CaPb2RuO6 (R-3) by DFT-r2SCAN -> magnetisation 0.17 T, spin polarisation at Fermi level 100 %